At the DFT-LDA level, triclinic C12H12Cl4AuN2 in P-1, #2 (at 1 GPa) shows a density of electronic states g(E) within roughly 0.4 eV on either side of the Fermi level of 0.115 states/eV per atom.
At the DFT (PBEsol) level, In3Na2TiO6 in C2/m shows a density of electronic states g(E) within roughly 0.4 eV on either side of the Fermi level of 0.164 states/eV per atom.
At the v2-sregTM level, monoclinic Sn2Cu5S7 in C2, #5 (+2.4% biaxial strain in the (100) plane) shows a density of electronic states g(E) within roughly 0.4 eV on either side of the Fermi level of 0.410 states/eV per atom.
At the rVV10 level, C28H15N5 in P-1 (at 2 GPa) shows a density of electronic states g(E) within roughly 0.4 eV on either side of the Fermi level of 0.094 states/eV per atom.
At the HISS level, orthorhombic V4CoNi3Si4 in Pmm2, #25 shows a density of electronic states g(E) within roughly 0.4 eV on either side of the Fermi level of 0.251 states/eV per atom.
According to DFT-LDA, In5Ga3As8 in C2/m (remark: doubtful) has a density of electronic states g(E) within roughly 0.4 eV on either side of the Fermi level of 0.498 states/eV per atom.
At the r2SCAN meta-GGA level, tetragonal MnAg2Ga in P4/mmm, #123 (on the lattice of MnCu2Ga) shows a density of electronic states g(E) within roughly 0.4 eV on either side of the Fermi level of 0.246 states/eV per atom and a maximum atom-resolved spin moment of 3.325 Bohr magnetons.
At the DFT (PBEsol) level, tetragonal TaCoNiGa in P42/mmc, #131 shows a density of electronic states g(E) within roughly 0.4 eV on either side of the Fermi level of 0.694 states/eV per atom, a spin polarization near the Fermi level of -9.01 %, a maximum atom-resolved spin moment of 0.739 Bohr magnetons and a ΔE vs. F-43m order of -12.79 meV atom⁻¹.
At the PBEsol+SOC level, orthorhombic ordered VPdGe0.5Si0.5 in Pmc21, #26 shows a density of electronic states g(E) within roughly 0.4 eV on either side of the Fermi level of 0.860 states/eV per atom, a maximum atom-resolved spin moment of 0.921 Bohr magnetons and a maximum absolute local orbital moment of 0.009 Bohr magnetons.
According to r2SCAN+rVV10, rhombohedral VSb3Se8 in R-3m, #166 has a density of electronic states g(E) within roughly 0.4 eV on either side of the Fermi level of 0.310 states/eV per atom, a spin polarization near the Fermi level of 12.14 % and a maximum atom-resolved spin moment of 1.820 Bohr magnetons.
According to DFT (PBEsol), Sr3RuFe2O9 in P-3m1 has a density of electronic states g(E) within roughly 0.4 eV on either side of the Fermi level of 0.395 states/eV per atom, a spin polarization near the Fermi level of 24.94 % and a maximum atom-resolved spin moment of 2.781 Bohr magnetons.
At the TPSS level, monoclinic Nb2VN3 in Cm, #8 (+2.4% uniaxial strain along [100]) shows a density of electronic states g(E) within roughly 0.4 eV on either side of the Fermi level of 0.284 states/eV per atom.
At the DFT (PBEsol) level, orthorhombic Ba2SrY3Ag3Sn3 in Imm2, #44 (+2% biaxial strain in the (100) plane) shows a density of electronic states g(E) within roughly 0.4 eV on either side of the Fermi level of 0.587 states/eV per atom, a total energy per atom referenced to zero strain of 4.522 meV atom⁻¹ and an average of the two in-plane principal stresses (tension taken as positive) of 1.277 GPa.
At the r2SCAN meta-GGA level, triclinic Sn4BiAs2 in P1, #1 shows a density of electronic states g(E) within roughly 0.4 eV on either side of the Fermi level of 0.253 states/eV per atom.
At the optB88-vdW level, monoclinic Nb2Mo3Se10 in Cm, #8 (-3.6% biaxial strain in the (001) plane, other dimensions held) shows a density of electronic states g(E) within roughly 0.4 eV on either side of the Fermi level of 0.311 states/eV per atom.
At the HSE06 hybrid DFT level, rhombohedral Zn2SbTi3O8 in R-3m, #166 (+1% biaxial strain in the (10-10) plane) shows a density of electronic states g(E) within roughly 0.4 eV on either side of the Fermi level of 0.202 states/eV per atom.
At the r2SCAN meta-GGA level, TiAg6Al5 in Cmmm (+1.5% biaxial strain in the (001) plane) shows a density of electronic states g(E) within roughly 0.4 eV on either side of the Fermi level of 0.411 states/eV per atom, a total energy per atom referenced to zero strain of 1.976 meV atom⁻¹ and an average of the two in-plane principal stresses (tension taken as positive) of 1.082 GPa.
According to r2SCAN-L, NbPtAg3Pd in C2/m has a density of electronic states g(E) within roughly 0.4 eV on either side of the Fermi level of 0.683 states/eV per atom.
According to r2SCAN meta-GGA, orthorhombic Y2FeC in Immm, #71 (no spin) has a density of electronic states g(E) within roughly 0.4 eV on either side of the Fermi level of 0.791 states/eV per atom and an E − E_FM (reference started ferromagnetic) of 350.4 meV per Fe atom.
According to DFT-LDA, orthorhombic Hg2SnSTeSe in Cmcm, #63 has a density of electronic states g(E) within roughly 0.4 eV on either side of the Fermi level of 0.359 states/eV per atom.
According to optB86b-vdW, trigonal V3WTi2C6 in P-3m1, #164 has a density of electronic states g(E) within roughly 0.4 eV on either side of the Fermi level of 0.457 states/eV per atom.
According to rev-vdW-DF2, SnMo3S2Te6 in P3m1 has a density of electronic states g(E) within roughly 0.4 eV on either side of the Fermi level of 0.283 states/eV per atom.
At the BEEF-vdW level, tetragonal HfCoPdIn in P42/mmc, #131 (remark: doubtful) shows a density of electronic states g(E) within roughly 0.4 eV on either side of the Fermi level of 0.633 states/eV per atom, a spin polarization near the Fermi level of -6.09 % and a maximum atom-resolved spin moment of 0.796 Bohr magnetons.
At the rMS-RPBEl level, monoclinic CoPt2Ni8 in C2/m, #12 shows a density of electronic states g(E) within roughly 0.4 eV on either side of the Fermi level of 1.083 states/eV per atom, a spin polarization near the Fermi level of -62.75 % and a maximum atom-resolved spin moment of 1.968 Bohr magnetons.